First-principles data

ωB97M-V/SMD//B3LYP-D4 predicts that the Si–C bond-breaking reaction of SiF3-C(SiH3)3 (a cluster modeling SiC or SiCO) with HF2⁻ in water (3 additional explicit water molecules, 1 M etchant, associative mechanism) (remark: this method missed its lab check; rough, as its top isn't a saddle) has a ΔG‡ at 25 °C (maximum rise in G from the reactants or any prior minimum) of 81.9 kJ mol⁻¹, a log10 k (Eyring, per bond, k in s⁻¹, 25 °C, 1 M etchant) of -1.6 and a log10 of the dilute-limit bimolecular TST rate constant per bond in M⁻¹ s⁻¹ at 25 °C of -0.8.